First-principles data

Cs4TlF5 (space group I4) by DFT-PBEsol => elastic constant C13 13.87 GPa, elastic constant C33 42.84 GPa, elastic constant C44 7.59 GPa, Poisson's ratio (Hill average) 0.312, longitudinal speed of sound in a polycrystal 2.647 km/s, transverse speed of sound in a polycrystal 1.384 km/s
ScCu2Ga (space group P4/mmm) by HSE12 => elastic constant C13 84.75 GPa, elastic constant C33 134.5 GPa, elastic constant C44 16.49 GPa, Poisson's ratio (Hill average) 0.382, longitudinal speed of sound in a polycrystal 4.380 km/s, transverse speed of sound in a polycrystal 1.912 km/s
Cd4S2SeTe (space group I-4) by DFT (LDA) => elastic constant C13 50.51 GPa, elastic constant C33 69.93 GPa, elastic constant C44 24.73 GPa, Poisson's ratio (Hill average) 0.364, longitudinal speed of sound in a polycrystal 3.808 km/s, transverse speed of sound in a polycrystal 1.760 km/s
TlSnBr3 (space group R-3) by rVV10 => elastic constant C13 14.67 GPa, elastic constant C33 12.35 GPa, elastic constant C44 3.35 GPa, Poisson's ratio (Hill average) 0.459, longitudinal speed of sound in a polycrystal 1.786 km/s, transverse speed of sound in a polycrystal 0.495 km/s